r2SCAN-D4//ωB97X-D3(BJ) run on gaseous SO2Cl2, name: sulfuryl chloride (remark: this method's mean absolute error is over its lab check's limit) finished: adiabatic electron affinity Eea = 2.96 eV
rev-vdW-DF2//r2SCAN+rVV10 run on methylated amorphous SiO2 (a model of SiOCH), with 2.8 Si-CH3 and 1.4 OH per nm², reaction O-H* + CoCp2 → O-Co(C5H5)* + CpH (CoCp2 = bis(cyclopentadienyl)cobalt), 1.45 nm² cell (remark: not checked against measurements; its electronic state is in doubt; one patch of a glass that a learned potential made; the slab may have a lower form) finished: E(separated products) − E(separated reactants) = 1.31 eV, energy cost of desorbing the volatile by-product = 1.60 eV
HSE06 (relaxed in HSE06) run on interstitial O in amorphous In-Ga-Zn-O with an In:Ga:Zn atomic ratio of 1:3:6, at a site where it rests at charge 0 as a peroxide ion, with O bonded to Ga at 1.95 Å, Zn at 2.00 Å, Zn at 2.23 Å, and O bonded to In at 2.31 Å, In at 2.36 Å (remark: a learned potential made the glass; not checked against measurements, and a related check on crystals missed; one site in one model; includes a lasting rearrangement of the glass) finished: (1-/2-) double acceptor level below the conduction band = 1.60 eV, (0/2-) transition level above the valence band = 1.40 eV, (1-/2-) double acceptor level above the valence band = 1.01 eV
PBE0-D3(BJ)//ωB97X-D3(BJ) run on gas-phase dissociative ionization e⁻ + SiMe(OH) → SiMe + OH⁺ + 2 e⁻ (remark: not checked against measurements) finished: thermochemical threshold at 0 K = 18.01 eV
ωB97X-D3(BJ) run on gaseous HCOF⁺, doublet, cation of: formyl fluoride finished: R_C–O = 1.241 angstrom, R_C–H = 1.108 angstrom, R_C–F = 1.252 angstrom, angle F-C-H = 121 °, angle F-C-O = 121 °, angle H-C-O = 117 °
r2SCAN-D4//PBE0-D3(BJ) run on gas-phase reaction RhCl(PF3)2 → Rh(PF3)2 + Cl (remark: not checked against measurements) finished: BDE at 298 K = 375.4 kJ/mol
PBEsol ΔSCF on r2SCAN geometries run on 4H-SiC in P63mc, Al on Si's site next to a vacancy of C, 4H polytype, charge +1, on the C site with 4 Si at 1.89 Å and the Si site with 4 C at 1.88 to 1.89 Å, atom: Si with 3 C at 1.86 Å, 2.0 Å from the defect (remark: such values missed their lab check; the frozen core may make Si's shifts 10 to 20% too large) finished: Si 2p XPS chemical shift vs. the equivalent site in the defect-free crystal = 0.57 eV, ΔEB(Si 2p) relative to the perfect-crystal Si site average = 0.59 eV
CCSD(T)//ωB97X-D3(BJ) run on the gas-phase dissociative ionization e⁻ + SiH2(OSiMe3) → SiH2 + OSiMe3⁺ (rearranged) + 2 e⁻ (remark: not checked against measurements) finished: thermochemical threshold at 0 K = 10.54 eV